- AgAu2I8Li [P-1, #2], neutral I vacancy (next to 1 Au and 2 Li), 24-atom cell: PBE+D3(BJ) net spin moment of the cell 0.936 μB, largest spin moment on one atom 0.190 μB
- Li2O [R-3m, #166], Cd-for-Li substitution, under +1.6% of biaxial strain in the (111) plane, 1 in 16: PBEsol+D3(BJ) (remark: doubtful: the moment doesn't fit the electron count, so bands are partly filled on this k-mesh) net spin moment of the cell 0.531 μB, largest spin moment on one atom 0.064 μB
- LiNiO4V [Cmcm, #63], Hg-for-Li substitution, 1 in 4: vdW-DF-C09 net spin moment of the cell 7 μB, largest spin moment on one atom 1.443 μB
- Sr2ZnMoO6 [I4/m], V substituting for Mo, 1 in 4: r2SCAN (remark: doubtful) net spin moment of the cell 1 μB
- NaCl-type BrLi, neutral Br vacancy, 54-atom cell: r²SCAN+D3(BJ) net spin moment of the cell 1 μB, largest spin moment on one atom 0.008 μB
- Cl3Cr2F3, Co-for-Cr substitution in a sheet, 25% Co: PBEsol (remark: doubtful: the moment doesn't fit the electron count, so bands are partly filled on this k-mesh) net spin moment of the cell 11.91 μB, largest spin moment on one atom 2.693 μB
- AlGa2N3 [Imm2, #44], neutral Ga vacancy, 30-atom cell: PBEsol+D3 net spin moment of the cell 3 μB, largest spin moment on one atom 0.639 μB
- MnNaSb [P4/nmm, #129], Ni-for-Mn substitution, 1 in 8: PBEsol (remark: doubtful: the moment doesn't fit the electron count, so bands are partly filled on this k-mesh) net spin moment of the cell 3.238 μB, largest spin moment on one atom 3.529 μB
- HfS4Ti [P-3m1, #164], As-for-S substitution (next to 3 Ti), 1 in 16: r²SCAN+rVV10 (remark: doubtful) net spin moment of the cell 0.312 μB, largest spin moment on one atom 0.087 μB
- Al2GaIn2P5 [Cm, #8], neutral Al vacancy (site 2 of 2), 30-atom cell: PBEsol (remark: doubtful: the moment doesn't fit the electron count, so bands are partly filled on this k-mesh) net spin moment of the cell 1.375 μB, largest spin moment on one atom 0.179 μB
- MnS [R-3m, #166], Cu-for-Mn substitution, 1 in 14: PBEsol net spin moment of the cell 4 μB, largest spin moment on one atom 4.015 μB
- Al3LuO6 [R3, #146], neutral Lu vacancy, 40-atom cell: WC net spin moment of the cell 3 μB, largest spin moment on one atom 0.430 μB
- GeSiO4 [C2], Sb substituting for Ge, 1 in 6: r2SCAN net spin moment of the cell 1 μB, largest spin moment on one atom 0.209 μB
- Mg4Se3Te [P-43m, #215], Sb-for-Se substitution, 1 in 12: TPSS net spin moment of the cell 1 μB, largest spin moment on one atom 0.246 μB
- wurtzite GaP [P63mc], Ge substituting for P, 1 in 18: HSE06 (remark: doubtful) net spin moment of the cell 1 μB
- Mo3S8W [Pmm2, #25], Re-for-Mo substitution (site 3 of 3), 1 in 6: PBE (remark: doubtful) net spin moment of the cell 0.000 μB, largest spin moment on one atom 0.000 μB